{"formula": "Ru(111) surface", "sg": "Fm-3m", "xc": "the study of adsorption in the RPA (on RPBE's orbitals and structures)", "RPA site-preference energy of CO (top minus best other site) [eV]": -0.14}